## Zn$_2$HgSe$_3$ (Cc)
derived from a search for surface states (r2SCAN+rVV10) results
remark: may differ on a face or cut of like energy
bulk bandgap retention at the surface with a semilocal functional: 97 %

## cubic MgPb$_2$TeO$_6$
DD-RSH-CAM with spin-orbit coupling results
calculated electronic band gap: 4.52 eV

## YSeBr (Pmmn)
r2SCAN meta-GGA results
V/N: 32.3 A^3/atom

## Mn$_4$LaSi$_2$ (Cmmm)
r2SCAN meta-GGA results
net spin moment: 0.00 μ_B/atom